NiO8I2, 2D sheet
functional: GGA-PBEsol
magnetic moment: 0.18 μB/atom

Fe5ZnO8 in F-43m, uniaxial [111] strain of +0.5%
functional: GGA-PBEsol
remark: not the ground state
magnetic moment: 0.57 μB/atom
lab value: unstrained Zn0.5Fe2.5O4 (alloy, spinel, Fd-3m): saturation moment per atom 0.829 μB

VOSe in Pmn21
functional: RPBE
magnetic moment: 0.41 μB/atom

NiO in R-3m, +2.4% strain along [0001], no Poisson relaxation
functional: revPBE
magnetic moment: 0.00 μB/atom

HfCoNiSi2 in P42/mmc
functional: LDA (VWN)
magnetic moment: 0.00 μB/atom

MnZnO2 in P3m1, +1.6% uniaxial strain along [1-100]
functional: TPSS
remark: not the ground state
magnetic moment: 1.24 μB/atom

Na2LiNi3O6 in P-1, -4.5% biaxial strain in the (010) plane
functional: GGA-PBEsol
magnetic moment: 0.25 μB/atom

NiPS3 in C2/m, +1% strain along [100], no Poisson relaxation
functional: PBE+D3(BJ)
magnetic moment: 0.00 μB/atom

La2FeSiO6 in P4/mmm
functional: GGA-PBE
magnetic moment: 0.27 μB/atom

CrBr3 in R-3, biaxial ε∥ = -0.5%, (0001) plane
functional: r²SCAN+rVV10
magnetic moment: 0.75 μB/atom
lab value: unstrained CrBr3 (R-3): saturation moment per atom 0.75 μB (extrapolated to 0 K)

Eu2Fe12Co5 in R-3m
functional: PBE+U
magnetic moment: 1.27 μB/atom

MnVAsSb in P3m1, 2 GPa
functional: GGA-PBEsol
magnetic moment: 0.84 μB/atom